## gas-phase dissociative attachment (e + In(SiH3)2 → SiH3⁻ + In(SiH3))
B2GP-PLYP-D3(BJ)//ωB97X-D3(BJ) results
remark: not checked against measurements
0 K thermochemical threshold energy: -0.01 eV

## gas-phase dissociative electron attachment e⁻ + Cu(acac)(CO) → Cu(CO) + acac⁻, acac: acetylacetonato
PBE0-D3(BJ)//ωB97X-D3(BJ) results
remark: not checked against measurements
0 K thermochemical threshold energy: 1.65 eV

## the gas-phase dissociative electron attachment e⁻ + Ta(NtBu)(NEt2)3 → Ta(NEt2)3⁻ + NtBu
ωB97M-V//ωB97X-D3(BJ) results
remark: not checked against measurements; the double hybrid and the other functionals disagree
0 K thermochemical threshold energy: 6.35 eV

## gas-phase dissociative ionization e⁻ + Sb(NMe2) → Sb⁺ + NMe2 + 2 e⁻
B2GP-PLYP-D3(BJ)//ωB97X-D3(BJ) results
remark: not checked against measurements; a ground state's spin is unsure; an atom's spin-orbit lowering may be too small
0 K thermochemical threshold energy: 10.51 eV

## process e⁻ + AgCl(PH3) → AgCl⁻ + PH3 (DEA, gas phase)
CCSD(T)//ωB97X-D3(BJ) results
remark: not checked against measurements
0 K thermochemical threshold energy: -0.18 eV

## gas-phase ion-pair formation e⁻ + Ag(PMe3) → Ag⁻ + PMe3⁺ + e⁻
r²SCAN-D4//ωB97X-D3(BJ) results
remark: not checked against measurements
0 K thermochemical threshold energy: 6.96 eV

## gas-phase electron–CBr3I collision process yielding the CBr3⁺ fragment ion, a neutral I atom and 2 free electrons
B2GP-PLYP-D3(BJ)//ωB97X-D3(BJ) results
remark: this method's mean absolute error is over its lab check's limit
0 K thermochemical threshold energy: 9.43 eV

## gas-phase dissociative electron attachment e⁻ + RhMeF2 → RhF2⁻ + CH3
ωB97M-V//ωB97X-D3(BJ) results
remark: not checked against measurements
0 K thermochemical threshold energy: -0.78 eV

## gas-phase dissociative electron attachment e⁻ + SiH2(OEt)2 → SiH(OEt)2⁻ + H
B2GP-PLYP-D3(BJ)//ωB97X-D3(BJ) results
remark: not checked against measurements
0 K thermochemical threshold energy: 2.76 eV

## dissociative ionization of gaseous HfCl2I into HfCl2 + I⁺ + 2 e⁻ by electron impact
PBE0-D3(BJ)//ωB97X-D3(BJ) results
remark: not checked against measurements; includes a large, rough spin-orbit shift
0 K thermochemical threshold energy: 14.12 eV

## the gas-phase dissociative electron attachment e⁻ + HfClBr3 → HfBr3 + Cl⁻
PBE0-D3(BJ)//ωB97X-D3(BJ) results
remark: not checked against measurements
0 K thermochemical threshold energy: 1.66 eV

## gas-phase dissociative ionization e⁻ + HMe-amd → Me-amd⁺ (rearranged) + H + 2 e⁻, parent molecule: N,N'-dimethylacetamidine
CCSD(T)//ωB97X-D3(BJ) results
0 K thermochemical threshold energy: 12.28 eV

## gas-phase dissociative ionization e⁻ + AlH(NEt2) → AlH + NEt2⁺ (rearranged) + 2 e⁻
PBE0-D3(BJ)//ωB97X-D3(BJ) results
remark: not checked against measurements
0 K thermochemical threshold energy: 7.64 eV

## gas-phase dissociative electron capture by Sr(allyl) producing allyl⁻ and a free Sr atom
B2GP-PLYP-D3(BJ)//ωB97X-D3(BJ) results
remark: not checked against measurements
0 K thermochemical threshold energy: 1.09 eV

## gas-phase dissociative ionization e⁻ + IrMe(CO) → Ir(CO) + CH3⁺ + 2 e⁻
PBE0-D3(BJ)//ωB97X-D3(BJ) results
remark: not checked against measurements
0 K thermochemical threshold energy: 12.37 eV

## the gas-phase dissociative electron attachment e⁻ + SO2F → SO2 + F⁻
PBE0-D3(BJ)//ωB97X-D3(BJ) results
remark: not checked against measurements
0 K thermochemical threshold energy: -1.23 eV

## gas-phase dissociative electron attachment e⁻ + Co(NMe2)2 → Co(NMe2) + NMe2⁻
PBE0-D3(BJ)//ωB97X-D3(BJ) results
remark: not checked against measurements; a ground state's spin is unsure; an electronic state is unsure
0 K thermochemical threshold energy: 2.55 eV

## process e⁻ + RuBr2(CO)2 → RuBr2(CO)⁻ + CO (DEA, gas phase)
r²SCAN-D4//ωB97X-D3(BJ) results
remark: not checked against measurements
0 K thermochemical threshold energy: -1.18 eV

## dissociative attachment of a free electron to CFClI (gas phase, products CFCl⁻ and I)
ωB97M-V//ωB97X-D3(BJ) results
remark: not checked against measurements
0 K thermochemical threshold energy: 0.11 eV

## dissociative attachment of a free electron to GeOCl2 (gas phase, products GeOCl⁻ and Cl)
PBE0-D3(BJ)//ωB97X-D3(BJ) results
remark: not checked against measurements
0 K thermochemical threshold energy: -0.08 eV

## dissociative attachment of a free electron to VH2 (gas phase, products VH⁻ and H)
r²SCAN-D4//ωB97X-D3(BJ) results
remark: not checked against measurements
0 K thermochemical threshold energy: 1.96 eV

## dissociative attachment of a free electron to SbBr2 (gas phase, products SbBr⁻ and Br)
B2GP-PLYP-D3(BJ)//ωB97X-D3(BJ) results
remark: not checked against measurements
0 K thermochemical threshold energy: 1.13 eV

## the gas-phase ion-pair formation e⁻ + C6H5F → C6H4F⁺ (SMILES Fc1[c]cccc1) + H⁻ + e⁻, parent molecule: fluorobenzene
B2GP-PLYP-D3(BJ)//ωB97X-D3(BJ) results
remark: not checked against measurements
0 K thermochemical threshold energy: 13.33 eV

## gas-phase dissociative electron attachment e⁻ + Cu(NEt2) → Cu + NEt2⁻
B2GP-PLYP-D3(BJ)//ωB97X-D3(BJ) results
remark: not checked against measurements
0 K thermochemical threshold energy: 1.36 eV

## dissociative electron capture by gaseous SiF(SH) to give Si(SH) + F⁻
B2GP-PLYP-D3(BJ)//ωB97X-D3(BJ) results
remark: not checked against measurements
0 K thermochemical threshold energy: 2.72 eV

## gas-phase ion-pair formation e⁻ + Si(NHMe) → Si⁻ + NHMe⁺ (rearranged) + e⁻
r²SCAN-D4//ωB97X-D3(BJ) results
remark: not checked against measurements
0 K thermochemical threshold energy: 8.72 eV

## gas-phase dissociative ionization e⁻ + Ru(allyl)I(CO) → RuI(CO)⁺ + allyl + 2 e⁻
PBE0-D3(BJ)//ωB97X-D3(BJ) results
remark: not checked against measurements
0 K thermochemical threshold energy: 11.31 eV

## the gas-phase dissociative electron attachment e⁻ + IrI(CO)2 → Ir(CO)2⁻ + I
PBE0-D3(BJ)//ωB97X-D3(BJ) results
remark: not checked against measurements
0 K thermochemical threshold energy: 0.87 eV

## the gas-phase dissociative electron attachment e⁻ + RuCl2(NH2) → RuCl(NH2)⁻ + Cl
ωB97M-V//ωB97X-D3(BJ) results
remark: not checked against measurements
0 K thermochemical threshold energy: 1.13 eV

## gas-phase dissociative ionization e⁻ + SnEtCl → SnCl + C2H5⁺ + 2 e⁻
CCSD(T)//ωB97X-D3(BJ) results
remark: not checked against measurements
0 K thermochemical threshold energy: 10.29 eV

## the gas-phase dissociative ionization e⁻ + AlMe3(SMe2) → AlMe3 + Me2S⁺ + 2 e⁻
r²SCAN-D4//ωB97X-D3(BJ) results
remark: not checked against measurements
0 K thermochemical threshold energy: 9.14 eV

## gas-phase electron-impact dissociative ionization Sn(OH)3 + e⁻ → OH⁺ + Sn(OH)2 + 2e⁻
r²SCAN-D4//ωB97X-D3(BJ) results
remark: not checked against measurements
0 K thermochemical threshold energy: 14.87 eV